Crystal	System	Method	Remark	Result
a free-standing (100) film of 6 cation layers cut from monoclinic (P21/c) HfO2	with 1 × (O replaced by 2 F) on each face per 27 Å² cell	one-shot HSE06 on r2SCAN+rVV10 orbitals and geometries	not checked against measurements; the k-mesh can miss a band edge	IP (average of both sides) 9.89 eV; depth of the conduction band minimum below the vacuum level, averaged over both faces 3.94 eV; computed band gap (counting any surface states) 5.9 eV
model SiOCH: methylated a-SiO₂, 2.8 Si-CH₃ nm⁻², 1.4 OH nm⁻²	reaction O-H* + Ru(acac)3 → O-Ru(acac)2* + Hacac (Ru(acac)3 = tris(acetylacetonato)ruthenium) at a full inhibitor layer of acetic acid (bound by AcOH + OH* → C2H3O2* + H2O; 0.7 per nm²), 10 Pa gas pressure, 1.45 nm² cell	transition-state theory on HSE06-D3(BJ)//r2SCAN+rVV10	not checked against measurements; one patch of a glass that a learned potential made; the slab may have a lower form; with estimated vibrations	log10 of the reverse rate constant in s⁻¹ at 250 °C 1.6; Ea,des of the gaseous product at 250 °C (Arrhenius) 1.18 eV; log10 of the first-order rate constant for desorption of the gaseous product in s⁻¹ at 250 °C 6.4; base-10 logarithm of the reactive sticking coefficient, 250 °C -22.6